Computed values

PBEsol run on Ta3WCo8 (space group R3m), no spin finished: mean density of states in a window of roughly ±0.4 eV centred on EF = 1.483 states/eV per atom, relative energy (reference: run with ferromagnetic initial moments) = 0.99 meV per Co atom
r2SCAN+rVV10 run on TiNi4Zn2Ge (space group P4/mmm), P4/mmm order with 67% unlike pairs finished: mean density of states in a window of roughly ±0.4 eV centred on EF = 0.575 states/eV per atom, total energy minus that of the P4/mmm configuration in which 100% of pairs are unlike = -42.81 meV atom⁻¹
mBEEF run on Pd9InPb2 (space group P-3m1, No. 164) finished: mean density of states in a window of roughly ±0.4 eV centred on EF = 0.647 states/eV per atom
HSE06 run on PdFe5B2 (space group Immm, No. 71), NM calculation finished: mean density of states in a window of roughly ±0.4 eV centred on EF = 0.615 states/eV per atom
PBEsol run on UVC2 (space group Pnma, No. 62), uniaxial strain ε = +0.75% along [001] finished: mean density of states in a window of roughly ±0.4 eV centred on EF = 0.943 states/eV per atom, E_strain = 0.723 meV atom⁻¹, tension-positive uniaxial stress = 2.686 GPa
r2SCAN run on FePt4PdSb (space group P4/mmm) finished: mean density of states in a window of roughly ±0.4 eV centred on EF = 0.479 states/eV per atom, largest single-site spin moment (m_max) = 3.595 μB
LAK run on PtTe2O6F2 (space group P-3) finished: mean density of states in a window of roughly ±0.4 eV centred on EF = 0.417 states/eV per atom
PBEsol run on CaPdGe (space group P2_1/c, No. 14) finished: mean density of states in a window of roughly ±0.4 eV centred on EF = 0.407 states/eV per atom, polycrystalline shear modulus in the Voigt-Reuss-Hill approximation = 28.57 GPa, E_VRH = 74.98 GPa, ν_VRH = 0.312, longitudinal sound velocity vl (polycrystalline) = 4.154 km/s, shear sound speed (polycrystalline) = 2.171 km/s
PBEsol run on Cu4Ag2PdIn3Sn2 (space group Pm, No. 6), uniaxial strain ε = +3% along [001] finished: mean density of states in a window of roughly ±0.4 eV centred on EF = 0.358 states/eV per atom, tension-positive uniaxial stress = 1.788 GPa
r2SCAN run on CGe11Si2 (space group R3m) finished: mean density of states in a window of roughly ±0.4 eV centred on EF = 0.056 states/eV per atom
HSE06 run on TiNb15 (space group Pm-3m, No. 221), biaxially strained by +1.6% in the (110) plane finished: mean density of states in a window of roughly ±0.4 eV centred on EF = 1.165 states/eV per atom, E_strain = 2.105 meV atom⁻¹, average in-plane normal stress (+ tensile, − compressive) = -0.173 GPa
SCAN run on TiIr (space group Pmma, No. 51) finished: mean density of states in a window of roughly ±0.4 eV centred on EF = 0.743 states/eV per atom
rMS-RPBEl run on Pu3Sn (space group P4mm, No. 99) finished: mean density of states in a window of roughly ±0.4 eV centred on EF = 3.143 states/eV per atom, largest single-site spin moment (m_max) = 5.278 μB
rev-vdW-DF2 run on Sn3TiTe8 (space group C2/m, No. 12) finished: mean density of states in a window of roughly ±0.4 eV centred on EF = 0.588 states/eV per atom
TM run on PdSiTe (space group Pca2_1, No. 29), biaxially strained by +3% in the (100) plane (remark: doubtful: the average over energy may be far from the value at the Fermi level itself, and can even change the other way) finished: mean density of states in a window of roughly ±0.4 eV centred on EF = 0.238 states/eV per atom
EV93 run on Pb4Hg2Se3Te3 (space group Cm), at 1.5 GPa finished: mean density of states in a window of roughly ±0.4 eV centred on EF = 0.185 states/eV per atom